Simulation summary

Compound	Symmetry	Case	Theory	Remark	Result
CsNa4CuO2Se	P4/mmm	-	r2SCAN+D3(BJ)	-	calculated min. direct gap 1.681 eV
Li4RaSb2	R-3m	under biaxial strain of +1% in the (0001) plane, other dimensions fixed	HSE06	-	calculated min. direct gap 1.598 eV; strain energy per atom 1.289 meV/atom; mean in-plane stress σ∥ (positive = tensile) 0.790 GPa
KLaTl2I6	R3	-	revM06	doubtful: it relaxed to a cell whose proportions differ from the given one's by over 8%	calculated min. direct gap 5.604 eV
GaAlAsSb	R3m	-3% biaxial strain in the (0001) plane	N12-SX	-	calculated min. direct gap 0.378 eV